Mg$_5$Pd$_4$Ni (space group P4/mmm), platinum incorporated on the palladium sublattice (next to 8 Mg, 1 Ni and 5 Pd), substitution level 1/16 by r2SCAN meta-GGA → a-axis length 3.035 Å, unit-cell parameter c 16.58 Å, mean distance between the dopant and its 14 nearest neighbours 2.892 Å, relative change in volume per atom -0.116 %
CuNi$_3$O$_4$ (space group Fmmm) by DFT (PBEsol) → E$_{form}$ -0.8 eV/atom
MnCr$_2$TeO$_8$ (space group Cmmm), neutral oxygen vacancy (next to 2 Cr and 1 Te), 24-site supercell by r2SCAN+rVV10 (remark: not the ground state; doubtful: the average over energy may be far from the value at the Fermi level itself, and can even change the other way) → spin polarization ratio near the Fermi energy 93.04 %
Ta3Nb5P8 (space group P1), Si substituting for P (site 1 of 5), 1 in 16 by PET-OMAD-S (machine-learned potential) → ΔE$_{sub}$ 1.4 eV
W$_3$VS$_4$Se$_4$ (space group P3m1) by r2SCAN+D3(BJ) → a-axis length 3.233 Å, unit-cell parameter c 25.32 Å
Mo$_2$RhPt (space group P4/mmm), neutral molybdenum on the platinum site, 32-atom supercell, elemental reference states by PET-MAD-S 1.6 (machine-learned potential) → E$_f$ 1.5 eV
Lu2Ir2O7 (space group Fd-3m), neutral Lu-on-Ir antisite, 44-atom cell by r2SCAN meta-GGA → electronic DOS in a window of about ±0.4 eV centered on the Fermi energy 0.414 states/eV per atom
Ni$_5$AlSe$_2$ (space group I4/mmm) by DFT-LDA (remark: doubtful: it includes the strain energy of another functional's geometry) → E$_{form}$ -0.4 eV/atom
Tl$_2$CdGeS$_4$ (space group I$\bar{4}$2m), (100) face, thickness t = 7.7 Å by HSE06 hybrid DFT → calculated E$_{gap}$ 2.0 eV
MnAu$_2$Ag$_6$ (space group C2/m), (100) face, thickness t = 11.7 Å by DFT (PBEsol) → WF 4.3 eV
SC16 GaAs by MS2 → calculated E$_{gap}$ 0.0 eV; vs lab value: GaAs (phase not stated): band gap 1.4 eV (direct, absorption edge)
La$_3$RuTe (space group C2/m), iodine incorporated on the tellurium sublattice, substitution level 1/6 by HSE06 hybrid DFT (remark: doubtful: the cells may differ in a second way, such as a distortion that only some of them made, so their differences needn't come from the stated change) → electronic DOS in a window of about ±0.4 eV centered on the Fermi energy 0.559 states/eV per atom
V$_7$Ni (space group I4/mmm), manganese incorporated on the nickel sublattice, substitution level 1/4 by DFT (PBEsol) → ΔE$_{sub}$ -0.4 eV
Sc2SnN, (11-20) film, about 10 Å thick (on the ordered crystal's own axes) by HSE06 hybrid DFT → calculated E$_{gap}$ 0.0 eV
MgTaPd$_6$ (space group P4/mmm), indium incorporated on the magnesium sublattice, substitution level 1/4 by HSE06 hybrid DFT → electronic DOS in a window of about ±0.4 eV centered on the Fermi energy 0.188 states/eV per atom
AuCu$_5$Sn$_6$ (space group R$\bar{3}$) by EV93 → electronic DOS in a window of about ±0.4 eV centered on the Fermi energy 0.338 states/eV per atom